Calculations on AgBiPb [P63mc] with DFT-PBEsol yield a second-order elastic constant C33 of 51.70 GPa, a second-order elastic constant C44 of 22.43 GPa, a Voigt-Reuss-Hill Poisson ratio ν_VRH of 0.389, a longitudinal wave velocity of the polycrystalline aggregate of 2.547 km/s, a polycrystalline transverse sound velocity of 1.088 km/s and a Debye temperature (elastic) of 121.7 K. Calculations on AlGa3NSb3 [Pmm2] with DFT-PBEsol (remark: without LO-TO splitting) yield a top zone-centre optical mode of 486 cm⁻¹. Calculations on KO4TaTl2 [Cm] (-1.5% biaxial strain in the (001) plane, other dimensions held) with hybrid DFT (HSE06) yield a calculated smallest valence-to-conduction band gap at the same k-point of 4.019 eV. Calculations on HfOZr3 [Pm-3m] with DFT (r2SCAN) yield an electrical resistivity at 300 K of 22.6 μΩ cm. With DFT-PBEsol, we obtain for AgCuV10 [C2/m] an average volume per atom of 13.1 Å3/atom. With r2SCAN+D3(BJ), we obtain for As4S5 [P21/m] (at 1 GPa) (remark: without LO-TO splitting) a top zone-centre optical mode of 385 cm⁻¹. Calculations on LaLu2Ga2 [I4/mmm] with PET-OMat-S (machine-learned potential) yield a min. optical phonon freq. at Γ (imag. as negative) of 53.04 cm⁻¹. With DFT (r2SCAN), we obtain for CrAs2 (chromium diarsenide) [Pnnm] (remark: not the ground state; doubtful: it relaxed to a cell whose proportions differ from the given one's by over 8%; without LO-TO splitting) a top zone-centre optical mode of 286 cm⁻¹. With DFT-PBEsol, we obtain for Li2Ni4AsP3 [Amm2] a formation enthalpy of -0.59 eV/atom. Calculations on Cd2S3Zn [P3m1] with DFT-PBEsol yield a min. optical phonon freq. at Γ (imag. as negative) of 37.96 cm⁻¹, a lattice thermal conductivity at 300 K, averaged over x, y and z of 8.778 W m⁻¹ K⁻¹, a κ_L (⊥ c, 300 K) of 8.690 W m⁻¹ K⁻¹, a lattice thermal conductivity parallel to c (300 K) of 8.952 W m⁻¹ K⁻¹ and an average κ_L at 300 K (isotopically pure) of 9.147 W m⁻¹ K⁻¹. Calculations on Al2AsGa2P3 [R3m] with rev-vdW-DF2 yield a calculated smallest valence-to-conduction band gap at the same k-point of 1.243 eV. Calculations on PdTa [P4/mmm] with DFT (r2SCAN) yield an a of 2.798 Å, a c-axis lattice parameter of 4.098 Å, a theoretical density of 14.87 g cm⁻³ and an average distance from each atom to its closest neighbor of 2.798 Å. Calculations on Sr2Sc2O5 [C2/m] with MACE-MPA-0 (machine-learned potential) yield an incompressibility of 85 GPa. With hybrid DFT (HSE06), we obtain for CrMoV2 [F-43m] (+3% biaxial strain in the (001) plane, other dimensions held) a density of electronic states g(E) within roughly 0.2 eV on either side of the Fermi level of 0.777 states/eV per atom, a mean magnitude of the group velocity on the Fermi surface of 5.443 10⁵ m/s, an E_strained − E_unstrained of 37.20 meV/atom and a mean biaxial stress (tension positive) of 14.30 GPa. With TASK, we obtain for B4P3Sb [Amm2] (+1.5% uniaxial strain along [001]) a calculated smallest valence-to-conduction band gap at the same k-point of 0.849 eV. With MS0, we obtain for Pb3Hf2ZrO9 [P3m1] a calculated smallest valence-to-conduction band gap at the same k-point of 3.363 eV.